First-principles data

Zr2WN (space group #194)
functional: LDA
remark: doubtful: it includes the strain energy of another functional's geometry
energy of formation: -0.8 eV/atom

ZrHfNi2Ge4 (space group #99)
functional: MACE-MPA-0 (machine-learned potential)
energy of formation: -0.6 eV/atom

Ba2AuSi (space group R3m)
functional: SCAN
remark: doubtful: it includes the strain energy of another functional's geometry
energy of formation: -0.6 eV/atom

Pt2CuAl2 (space group #156)
functional: MS-PBEl
energy of formation: -0.7 eV/atom